- surface reaction AlH$_{2}$* → AlH* + H* over θ-CuAl$_{2}$(101) (Al/Cu termination): harmonic transition-state theory on rev-vdW-DF2 (remark: this method missed its lab check on barriers) log10 of the forward rate constant in s⁻¹ (200 °C) 10.1, log10 of the forward rate constant in s⁻¹ (300 °C) 10.7, log10 of the forward rate constant in s⁻¹ (400 °C) 11.1, log10 of the backward rate constant in s⁻¹ (300 °C, per site at unit coverages) 9.5
- 3C-carborundum, substitutional Mn on the Si site (MnSi), 3C polytype, charge 0, spin 3/2, about Cs symmetry, nucleus: Si with 4 C at 1.88 to 1.89 Å, 3.09 Å from the atom with the most spin, mean of 2 alike, the lower in isotropic coupling's size of 2 such: r2SCAN on HSE06 geometries (remark: the isotropic part lacks core polarization) isotropic ²⁹Si hyperfine coupling a -10.7 MHz, axial ²⁹Si hyperfine coupling b (A∥ = a + 2b) -0.75 MHz
- trimolybdenum silicide (Mo$_{3}$Si) in Pm-3n, bound Br–vacancy pair, with the vacancy on the Si site,, Br at a site neighboring 12 Mo: r²SCAN vibrational energy ħω of Br in the fixed host (lowest of three modes) 13 meV, vibrational energy ħω of Br in the fixed host (middle of three modes) 13 meV, vibrational energy ħω of Br in the fixed host (highest of three modes) 13 meV
- reaction Ru(dmbd)(CO)3* → Ru(dmbd)(CO)2* + CO* on Ru(0001) precovered with 7.5 NH per nm², 1.59 nm² cell, dmbd: 2,3-dimethylbutadiene: optB88-vdW//rev-vdW-DF2 (remark: the same calculation in rev-vdW-DF2 missed its lab check on clean surfaces' barriers; the layer has a lower arrangement that the search missed) energy of the transition state relative to the gas-phase reactant -2.59 eV, energy of the transition state less that on the clean surface, both relative to the gas 0.77 eV
- V-doped anatase TiO$_{2}$ (4 V on Ti sites and 1 Ti vacancy per 12 formula units), energetically preferred among sampled configurations, mechanically free, P1 structure, axes a ≤ b of the anatase parent cell: PBEsol on r2SCAN+rVV10 geometries (remark: this method missed its lab check) optical permittivity along a 6.93, optical permittivity along b 6.76, optical permittivity along c 6.27
- MoSe$_{2}$ (2H polytype, P63/mmc) containing 6.7×10²⁰ Te atoms per cm³ on 2.08% of its Se lattice sites, layered bulk, periodic dopants (q = 0), undoped r2SCAN+rVV10 cell, w/o SOC: TASK on r2SCAN+rVV10 geometries (remark: the same calculation in HSE06 missed its lab check) calculated change in the band gap on doping (between the host-like band edges) -0.020 eV
- AlN$_{2}$Ti in I4$_{1}$/amd, substitutional Ir on the Ti site (IrTi), ordered phase of the alloy: optB86b-vdW on r2SCAN geometries (remark: not checked against measurements) solution energy (against bulk Ir and bulk Ti) 5.64 eV
- α-cristobalite-type SiO$_{2}$(101) with a surface OCH$_{3}$ concentration of 4.9 × 10¹⁸ m⁻², C atom (in C6H6N; bonded to 2 C and N) of reacted aniline (split into C7H9N (with CH3 from the slab, with no bond to the surface) and H (on O)), surface coverage 0.61 nm⁻²: PBEsol ΔSCF on r2SCAN+rVV10 geometries (remark: not checked against measurements; other products may be lower) core-level C 1s binding-energy shift (relative to C bonded to N and 2 C in gaseous aniline) -1.05 eV
- gaseous AlI3, name: aluminium triiodide: binary-encounter-Bethe (BEB) theory on G0W0 levels//ωB97X-D3(BJ) (remark: not checked against measurements) total electron-impact ionization cross section at 10 eV 0.0345 Å², total electron-impact ionization cross section at 12 eV 1.90 Å², total electron-impact ionization cross section at 15 eV 5.90 Å², total electron-impact ionization cross section at 20 eV 11.0 Å², total electron-impact ionization cross section at 30 eV 16.6 Å², total electron-impact ionization cross section at 50 eV 19.3 Å²
- O vacancy near the amorphous SiO$_{2}$/β-Ga$_{2}$O$_{3}$(-201) interface, at a depth of 1.0 Å inside the β-Ga$_{2}$O$_{3}$, measured from interface 1: r²SCAN (remark: one site in one model; the same calculation in HSE06 missed its lab check) transition level above valence band of β-Ga2O3 (+2/0) 1.54 eV
- hexagonal germanium oxide, Ni at an interstitial site (Ni$_{\mathrm{i}}$): DD-RSH-CAM (remark: a lower state may be missing; this method missed its lab check on levels) emission width at 300 K (hole capture at charge +1) 0.75 eV
- β-trisilicon tetranitride, substitutional Rh on the Si site (RhSi), charge -1, spin 1, about C1 symmetry, nucleus: Si with 4 N at 1.66 to 1.75 Å, 3.11 Å from the atom with the most spin: DD-PBE0 on HSE06 geometries (remark: the isotropic part lacks core polarization) isotropic ²⁹Si hyperfine coupling a -6.30 MHz, axial ²⁹Si hyperfine coupling b (A∥ = a + 2b) 0.59 MHz